First-principles data

hexagonal Ca₃(BO₃)As (space group #194) by HSE06 -> theoretical bandgap energy 3.05 eV
tetragonal YMn₂B₂ (space group #139) by r²SCAN -> theoretical bandgap energy 0.00 eV
monoclinic LiSrC₃O₃N₃ (space group #15) by HSE06 -> theoretical bandgap energy 5.69 eV
Sr3Cu2Al7 (space group R-3m) by r²SCAN -> theoretical bandgap energy 0.00 eV
tetragonal ZnNiGeO₄ (space group #91) by HSE06 -> theoretical bandgap energy 3.70 eV
monoclinic Pb₂SiS₄ (space group #14) by HSE06 -> theoretical bandgap energy 2.97 eV
monoclinic K₃CeZr₂Se₆ (space group #12) by HSE06 -> theoretical bandgap energy 0.00 eV
melilite-type Eu₂Be₂SiO₇ by HSE06 -> theoretical bandgap energy 3.31 eV